Formula; System; Functional; Remark; log10 of the equilibrium fractional coverage by the intact molecule at 250 °C, ignoring reactions
noncrystalline SiO₂ with a surface Si-CH₃ concentration of 4.1 per nm²; tricarbonyl(trimethylenemethane)ruthenium adsorbed, 1.45 nm² periodic slab, gas held at 10 Pa; transition-state theory on optB88-vdW//r²SCAN+rVV10; "not checked against measurements; one patch of a glass that a learned potential made; the slab may have a lower form"; -6.8